Q: What does r2SCAN+rVV10 give for antipolar orthorhombic (Pbca) ZrO2 with Sc on 6.25% of the cation sites and compensating vacancies on 1.56% of the O sites (clamped to the polar phase's (111) plane at -2% biaxial strain, in its own lowest orientation, one quasi-random Zr30Sc2O63 cell)?
A: The mean net Bader charge of Sc is 2.11 e, the mean net Bader charge of Zr is 2.68 e and the mean net Bader charge of O is -1.34 e.

Task: estimate the r2SCAN+rVV10 result for tetragonal P42/nmc HfO₂ with Sc substituting 6.25% of the cation sites and charge-compensating vacancies on 1.56% of the O sites (clamped to the polar phase's (001) plane at 0% biaxial strain, in its own lowest orientation, one quasi-random Hf30Sc2O63 cell) (remark: the tetragonal cell is distorted, and is tetragonal only on average).
Answer: mean net Bader charge of Sc 2.12 e, mean net Bader charge of Hf 2.73 e and mean net Bader charge of O -1.37 e

Task: estimate the r2SCAN+rVV10 result for P21/c HfO₂ with 6.25% of the cations replaced by Sc, charge-balanced by O vacancies at 1.56% site concentration (stress-free, one quasi-random Hf30Sc2O63 cell).
Answer: mean net Bader charge of Sc 2.11 e, mean net Bader charge of Hf 2.72 e and mean net Bader charge of O -1.36 e

Q: What does r2SCAN+rVV10 give for polar orthorhombic (Pca21) Hf₀.₅Zr₀.₅O₂ with Sc on 6.25% of the cation sites and compensating vacancies on 1.56% of the O sites ((111) film at -2% biaxial strain, one quasi-random Hf15Zr15Sc2O63 cell)?
A: The mean net Bader charge of Sc is 2.11 e, the mean net Bader charge of Hf is 2.72 e, the mean net Bader charge of Zr is 2.68 e and the mean net Bader charge of O is -1.35 e.

Task: estimate the r2SCAN+rVV10 result for P21/c Hf₀.₅Zr₀.₅O₂ with 12.5% of the cations replaced by Sc, charge-balanced by O vacancies at 3.12% site concentration (clamped to the polar phase's (111) plane at +2% biaxial strain, in its own lowest orientation, one quasi-random Hf14Zr14Sc4O62 cell).
Answer: mean net Bader charge of Sc 2.11 e, mean net Bader charge of Hf 2.71 e, mean net Bader charge of Zr 2.67 e and mean net Bader charge of O -1.35 e

Q: What does r2SCAN+rVV10 give for scandium and tantalum co-doped o-Hf₀.₅Zr₀.₅O₂ (Pbcn), dopant contents 3.12% Sc and 3.12% Ta of cation sites (stress-free, one quasi-random Hf15Zr15ScTaO64 cell)?
A: The mean net Bader charge of Sc is 2.15 e, the mean net Bader charge of Hf is 2.74 e, the mean net Bader charge of Zr is 2.71 e, the mean net Bader charge of Ta is 3.06 e and the mean net Bader charge of O is -1.36 e.

Task: estimate the r2SCAN+rVV10 result for polar orthorhombic ZrO₂ (space group Pca2_1) with 6.25% of the cations replaced by Sc and 6.25% by Ta (stress-free, one quasi-random Zr28Sc2Ta2O64 cell).
Answer: mean net Bader charge of Sc 2.13 e, mean net Bader charge of Zr 2.69 e, mean net Bader charge of Ta 3.04 e and mean net Bader charge of O -1.34 e

Task: estimate the r2SCAN+rVV10 result for wurtzite GaN with Sc on 50% of the cation sites, with the dopants filling adjacent basal planes in turn (stress-free, Ga24Sc24N48 cell).
Answer: mean net Bader charge of Sc 1.86 e, mean net Bader charge of Ga 1.63 e and mean net Bader charge of N -1.75 e

Q: What does r2SCAN+rVV10 give for polar orthorhombic (Pca21) ZrO₂ with Sc on 3.12% of the cation sites and F on 1.56% of the anion sites (stress-free, one quasi-random Zr31ScO63F cell)?
A: The mean net Bader charge of Sc is 2.14 e, the mean net Bader charge of Zr is 2.69 e, the mean net Bader charge of O is -1.35 e and the mean net Bader charge of F is -0.82 e.

Q: What does r2SCAN+rVV10 give for non-polar orthorhombic (Pbcn) HfO2 with Sc on 6.25% of the cation sites, compensating vacancies on 1.56% of the O sites and uncompensated vacancies on 3.12% of the O sites (stress-free, one quasi-random Hf30Sc2O61 cell)?
A: The mean net Bader charge of Sc is 2.12 e, the mean net Bader charge of Hf is 2.65 e and the mean net Bader charge of O is -1.37 e.

Task: estimate the r2SCAN+rVV10 result for non-polar orthorhombic (Pbcn) Hf0.5Zr0.5O2 with Sc on 6.25% of the cation sites, compensating vacancies on 1.56% of the O sites and uncompensated vacancies on 1.56% of the O sites (stress-free, one quasi-random Hf15Zr15Sc2O62 cell) (remark: an electronic state is unsure).
Answer: mean net Bader charge of Sc 2.12 e, mean net Bader charge of Hf 2.65 e, mean net Bader charge of Zr 2.69 e and mean net Bader charge of O -1.36 e

Q: What does r2SCAN+rVV10 give for polar orthorhombic (Pca21) HfO₂ with Sc on 12.5% of the cation sites and F on 6.25% of the anion sites (stress-free, one quasi-random Hf28Sc4O60F4 cell)?
A: The mean net Bader charge of Sc is 2.14 e, the mean net Bader charge of Hf is 2.73 e, the mean net Bader charge of O is -1.36 e and the mean net Bader charge of F is -0.82 e.

Task: estimate the r2SCAN+rVV10 result for polar orthorhombic (Pca21) HfO₂ with Sc on 18.8% of the cation sites and compensating vacancies on 4.69% of the O sites (stress-free, one quasi-random Hf26Sc6O61 cell) (remark: the polar phase is strongly distorted; a more distorted form of the stress-free polar phase is lower).
Answer: mean net Bader charge of Sc 2.12 e, mean net Bader charge of Hf 2.72 e and mean net Bader charge of O -1.37 e

Task: estimate the r2SCAN+rVV10 result for tetragonal P42/nmc Hf₀.₅Zr₀.₅O₂ with Sc substituting 6.25% of the cation sites and charge-compensating vacancies on 1.56% of the O sites (stress-free, one quasi-random Hf15Zr15Sc2O63 cell).
Answer: mean net Bader charge of Sc 2.13 e, mean net Bader charge of Hf 2.74 e, mean net Bader charge of Zr 2.70 e and mean net Bader charge of O -1.36 e

Q: What does r2SCAN+rVV10 give for tetragonal (P42/nmc) ZrO2 with Sc on 12.5% of the cation sites and compensating vacancies on 3.12% of the O sites (stress-free, one quasi-random Zr28Sc4O62 cell)?
A: The mean net Bader charge of Sc is 2.12 e, the mean net Bader charge of Zr is 2.69 e and the mean net Bader charge of O is -1.35 e.

Task: estimate the r2SCAN+rVV10 result for Sc-doped polar orthorhombic (Pca2_1) ZrO₂ with Sc on 6.25% of cation sites, compensating vacancies on 1.56% and uncompensated vacancies on 3.12% of the O sites (stress-free, one quasi-random Zr30Sc2O61 cell).
Answer: mean net Bader charge of Sc 2.11 e, mean net Bader charge of Zr 2.60 e and mean net Bader charge of O -1.35 e